Crystal; Symmetry; Case; Theory; Remark; Result
polar orthorhombic HfO2 (space group 29) with cation-site Be at 3.12% and compensating O vacancies on 1.56% of the O sublattice; -; (001) thin film under 0% epitaxial strain, equal biaxial, one Hf31BeO63 SQS supercell, single-domain, Cartesian 1 along the longest lattice vector of the polar cell, 3 along +P with fluorite as the zero of polarization; DFT (PBEsol); not checked against measurements; d33,eff of a clamped film along the film normal -4.62 pm/V
V_O defect in the interface region of a-HfO2 on a-In3GaZn2O8; -; layer: amorphous HfO2, distance from interface 1: 5.5 Å, bonded atoms: 4 Hf; hybrid DFT (HSE06); one site in one model; "net spin moment of the cell at charge +2 0.00 Bohr magnetons; d(Hf–Hf), shortest across the vacancy in the +2 charge state 3.29 angstrom"
amorphous InGaZnO4; -; "O atom (of a hydroxyl; neighbours Ga at 1.90 Å (which has 4 O), In at 2.17 Å (5 O); H at 0.981 Å; 0.98 Å from the defect) at interstitial H (charge +1; as a hydroxyl; nearest metals Ga at 2.5 Å, Ga at 2.6 Å, In at 2.6 Å, Ga at 2.9 Å and Zn at 3.1 Å)"; LAK ΔSCF on r²SCAN geometries; "a learned potential made the glass; without the cell's charged background, about 0.2 eV higher per unit of positive charge"; O 1s chemical shift in binding energy, referenced to the average of all O sites in the defect-free film 1.96 eV
the aqueous cleavage of the Si-N bond of Si(NH2)(OH)2-NHSiH3 (a cluster model of silicon nitride) by HF; -; 3 further explicit waters, etchant at 1 mol/L, associative path; PBE0-D3(BJ)/SMD//B3LYP-D4; this method missed its lab check; ΔGPC relative to isolated reactants (T = 25 °C) -68.5 kJ mol⁻¹
clean TiN(100); -; "(benzene)(1,3-cyclohexadiene)ruthenium adsorbed on a full inhibitor layer of aniline (bound by aniline → C6H6N* + ½ H2; 4.5 per nm²), less one molecule per cell,, 1.78 nm² of surface per supercell"; r²SCAN+rVV10; "not checked against measurements; its electronic state is in doubt"; molecular adsorption energy (negative if bound) -0.68 eV
saddle-point configuration for an inward O hop at the Ru(0001) surface; -; 5.2 O/nm² (3/cell), weakest-bound adatom, surface ↔ subsurface (≤ 2.15 Å deep), most stable site of each, rest on the surface; rev-vdW-DF2; -; "lower of the two O vibrational frequencies perpendicular to the path (host atoms fixed) 443 cm^-1; higher of the two O vibrational frequencies perpendicular to the path (host atoms fixed) 607 cm^-1"
zinc-blende InP; F-43m; Au on In's site, charge -2; DFT (PBEsol); -; "Au-P bond length (4 nearest P atoms) 2.42 angstrom; Au–P stretching force constant for the 4 nearest P neighbors 4.0 eV/Å²"
gas-phase reaction FeI3 → FeI2 + I; -; -; ωB97M-V//PBE0-D3(BJ); unsure, as CCSD(T) disagrees; "bond dissociation enthalpy at 298 K 85.8 kJ mol⁻¹; Gibbs energy change on reaction at 298 K and 1 bar 51 kJ mol⁻¹; Gibbs energy change on reaction at 500 K and 1 bar 27 kJ mol⁻¹; Gibbs energy change on reaction at 700 K and 1 bar 2 kJ mol⁻¹"
Ca-Si co-doped wurtzite GaN with 8.33% Ca and 8.33% Si on the cation sites; -; single-domain, fully relaxed Ga40Ca4Si4N48 supercell, one special quasi-random structure; DFT (r2SCAN); the same calculation in r2SCAN+rVV10 missed its lab check; "piezoelectric charge constant d33 3.1 pm/V; piezoelectric charge constant d31 -1.5 pm/V; piezoelectric charge constant d15 -3.7 pm/V; thin-film piezoelectric coefficient d33,f along c, substrate-clamped 2.15 pm/V"
Mo (molybdenum); No. 229; substrate-free layer, 0.91 nm thick, parallel to the (111) plane, 10 ML thick; RPBE on rescaled r²SCAN geometries; this method missed its lab check on elements' work functions; Φ 3.78 eV
diamond cubic silicon; No. 227; substitutional B impurity next to a substitutional Zn impurity, charge 0, spin 1/2, about Cs symmetry, nucleus: Si with 3 Si at 2.32 to 2.36 Å and 1 Zn at 2.42 Å, with the most spin, mean of 2 alike; hybrid DFT (HSE06); "the ground state is unsure; probably depends on the cell's size"; "spin-up minus spin-down electron count in the atom's Voronoi cell 0.165 electrons; Ns↑ − Ns↓ in the atom's PAW sphere 0.007 electrons; net p-electron spin within the atom's projector augmented-wave sphere 0.070 electrons; integrated d spin density inside the atomic PAW sphere 0.002 electrons"
vacancy of O at the 180° domain wall on (11-20) in R3c LiNbO3; -; Y wall, defect charge +2 e, site (0.875, 0.25, 0.625) of the paraelectric rhombohedral parent cell, A_wall = 82 Å² per defect; PBEsol on r²SCAN+rVV10 geometries; "not checked against measurements; uncorrected for its images' field, which can attract the wall"; "trapping energy of the defect at the domain wall, positive if attractive 0.112 eV; defect energy offset between the two domains, magnitude 0.001 eV"
formation of the F⁺ fragment ion from gaseous SbFBr2⁺ by neutral loss of SbBr2; -; -; ωB97M-V//ωB97X-D3(BJ); not checked against measurements; dissociation energy at 0 K 11.84 eV
the gas-phase dissociative electron attachment e⁻ + TiCl(OEt) → Ti(OEt) + Cl⁻; -; -; ωB97M-V//ωB97X-D3(BJ); "not checked against measurements; a ground state's spin is unsure"; reaction threshold energy from thermochemistry at 0 K 1.70 eV
α-aluminum oxide; No. 167; substitutional N on the O site next to substitutional N on the O site, charge +1, spin 1/2, about C1 symmetry, nucleus: N with 1 N at 1.42 Å and 3 Al at 1.86 to 2.01 Å, part of the defect, 1.42 Å from the atom with the most spin; PBEsol on HSE06 geometries; the sign means little, as η is near 1; CQ(¹⁴N) -4.88 MHz
a-In–Ga–Zn–O with cation ratio In:Ga:Zn = 2:2:1; -; 28 In atoms, quenched structure 6, no defects; LAK on r²SCAN geometries; "such values missed their lab check, which had only other elements; a learned potential made the glass"; "avg. ¹¹⁵In QCC magnitude (C_Q, all sites) 216 MHz; mean absolute ¹¹⁵In C_Q of the 18 InO5 sites 208 MHz; mean absolute ¹¹⁵In C_Q of the 9 InO6 sites 230 MHz"